Computed values

trigonal V₂Ru (No. 164) | SevenNet-l3i5 (machine-learned potential) | energy of formation: -0.29 eV per atom
hexagonal NaBeAs (No. 194), +2% biaxial strain parallel to (101̄0), zero out-of-plane strain | PBEsol (remark: doubtful) | static permittivity: 12.9
Sc3ZrNi2 (P4/mmm) | MACE-MPA-0 (machine-learned potential) | elastic constant C44: 43.47 GPa | Poisson's ratio (Hill average): 0.295 | longitudinal speed of sound in a polycrystal: 5.045 km/s | transverse speed of sound in a polycrystal: 2.722 km/s | elastic Debye temperature: 343.8 K
PdNi2Zn (P4/mmm) | PET-OMat-S (machine-learned potential) | lowest optical phonon at the zone centre (negative if imaginary): 128.7 cm⁻¹